DFT results

When the complex formed by nitrogen in an interstitial position and hydrogen in an interstitial position (Nᵢ–Hᵢ) in monoclinic HfO₂ (space group #14) (in its lowest form at each charge) is calculated with DFT-HSE06 (remark: not checked against measurements), the transition level above the valence band top at a hydrostatic volume change of -1.5% (+2/0) is 2.075 eV, the transition level above the valence band top at a hydrostatic volume change of +1.5% (+2/0) is 2.124 eV, the transition level above the valence band top at -2% biaxial strain in the (001) plane (+2/0) is 2.101 eV, the transition level above the valence band top at +2% biaxial strain in the (001) plane (+2/0) is 2.140 eV, the transition level above the valence band top at -1% strain under uniaxial stress along [100] (+2/0) is 2.082 eV and the transition level above the valence band top at +1% strain under uniaxial stress along [100] (+2/0) is 2.111 eV. When an isolated neutral Li–Mg atom pair (lowest electronic state found, spin-unrestricted) is calculated with scalar-relativistic r2SCAN, the expectation value of S² (0.05 Å apart) is 3.75, the expectation value of S² (0.07 Å apart) is 3.75, the expectation value of S² (0.1 Å apart) is 3.75, the expectation value of S² (0.125 Å apart) is 3.75, the expectation value of S² (0.15 Å apart) is 3.75 and the expectation value of S² (0.2 Å apart) is 3.75. When cobalt incorporated on the nickel sublattice at the Σ5 (310) symmetric tilt grain boundary about [001] in CsCl-type NiAl (1.29 solute atoms per nm²) is calculated with r2SCAN + Landauer transport (remark: this method missed its lab check on pure metals' clean boundaries; the solute hardly binds there; the solute's site lies off the boundary plane; what a magnetic solute adds depends strongly on the functional; the functionals differ on the solute's moment; may not be converged), the specific resistance added to the clean boundary's is 0.102 fΩ m², the specific resistance is 0.677 fΩ m², the mean electron reflection probability is 40.4 % and the Landauer conductance per area is 0.5965 ×10¹⁵ S/m². We ran DFT-PBEsol on carbon atoms inserted at random interstitial positions in orthorhombic TiSi₂ (space group #70) (11.9 per 100 lattice sites) (remark: a cell changed shape, which a film might not allow) and found that its shortest distance from C to the nearest C is 2.93 Å, its shortest distance from C to the nearest Ti is 2.00 Å, its shortest distance from C to the nearest Si is 1.78 Å, its shortest distance from Ti to the nearest Ti is 2.90 Å, its shortest distance from Ti to the nearest Si is 2.38 Å and its shortest distance from Si to the nearest Si is 2.37 Å. When the reaction O-H* + Ru(C6H6)(chd) → O-Ru(C6H6)(chd·H)* (Ru(C6H6)(chd) = (benzene)(1,3-cyclohexadiene)ruthenium) on a-SiO₂ slab with 4.1 surface OH per nm² (1.45 nm² cell, gas at 10 Pa) is calculated with transition-state theory on HSE06-D3(BJ)//r2SCAN+rVV10 (remark: r2SCAN+rVV10 missed its lab check on sticking probabilities; a lower path may exist; one patch of a glass that a learned potential made; the slab has a lower form), the Arrhenius activation energy of the reaction from the adsorbed state (250 °C) is 0.74 eV, the log10 of the rate constant of the reaction from the adsorbed state in s⁻¹ (250 °C) is 5.4, the log10 of the reverse rate constant in s⁻¹ (250 °C) is 5.2 and the log10 of the forward rate per site in s⁻¹, ignoring the reverse reaction (250 °C) is 1.8. We ran DFT-PBEsol on interstitial hydrogen (Hᵢ) diffusion in zinc-blende GaAs (path: the lowest for long-range travel, charge -1) and found that its migration barrier is 0.81 eV. When the gas-phase dissociative electron attachment e⁻ + Ir(acac) → Ir⁻ + acac (acac: acetylacetonato) is calculated with B2GP-PLYP-D3(BJ)//ωB97X-D3(BJ) (remark: not checked against measurements), the thermochemical threshold energy at 0 K is 1.87 eV. We ran ωB97X-D3(BJ) on gaseous Sn(NH2)2 (name: diamidotin) and found that its Sn-N distance (center to ligand) is 2.015 Å and its N-Sn-N angle is 94 degrees.